cubic perovskite CsPbCl3: theory against experiment

Debye temperature: calculated: vdW-DF2 163.6 K; PET-OMat-S (machine-learned potential) 153.4 K; r2SCAN 161.5 K; r2SCAN+rVV10 165 K; PET-OMAD-S+D3(BJ) (machine-learned potential) 155.6 K; PBE+D3 173.7 K; PBE 153.3 K; LDA 162.2 K; PET-OMAD-S (machine-learned potential) 156.2 K; SCAN 165.6 K; r2SCAN+D3(BJ) 164.4 K; MS2 160.3 K; PBEsol 157.2 K; MACE-MPA-0 (machine-learned potential) 157.3 K | lab: 119 K (cubic perovskite, single crystal, 323 K, from elastic constants, isotropic Hill average from single-crystal elastic constants, ultrasonic pulse)